Computed values

wurtzite-type AlN with magnesium substituted on 16.7% and germanium on 16.7% of the cation sites, stress-free, one quasi-random Al32Mg8Ge8N48 cell, lowest unconstrained path found for polarization reversal in 48 formula units; HSE06 on r2SCAN+rVV10 geometries; calculated energy band gap (at the transition state): 3.37 eV
layered hexagonal AlN co-doped with 16.7 cat% Zn and 16.7 cat% Zr, held flat, clamped to the wurtzite phase's (0001) plane at +1% biaxial strain, one quasi-random Al32Zn8Zr8N48 cell; DFT (PBEsol) (remark: the same calculation in HSE06 missed its lab check); calculated energy band gap (counting any defect levels): 0.63 eV